First-principles data

Crystal, Symmetry, Case, Method, Remark, Result
VNi12Ga3, P4/mmm, -, DFT (r2SCAN), doubtful, VRH shear modulus G 100.2 GPa; Hill-averaged Young's modulus 259.8 GPa; elastic stiffness constant C11 298.7 GPa; elastic stiffness constant C12 167.6 GPa; elastic stiffness constant C13 172.5 GPa; elastic stiffness constant C33 290.8 GPa
Pd2Ge2SeS, P21, -, PET-OMat-S (machine-learned potential), -, cell volume per atom 18.4 Å³ per atom
Co2Pt, Pnma, "(100)-oriented surface, 5.1 Å film", hybrid DFT (HSE06), "doubtful: the cells may be in different spin or electronic states, so their differences needn't come from the stated change", magnetic moment per atom 1.55 μB per atom
CdBiSb, P3m1, "(11-20) surface, 6.4 Å film", DFT (PBEsol), -, D(E) averaged from about 0.2 eV below to about 0.2 eV above EF 0.228 states/eV per atom